According to r2SCAN+rVV10 with HSE06 band edges, Pnnm Bi2O2S(021) with a P-3m1 PtTe2(0001) overlayer (remark: this method failed a lab check: a barrier's change between two metals on one substrate) has an electron barrier of 0.312 eV and a hole barrier of 1.02 eV.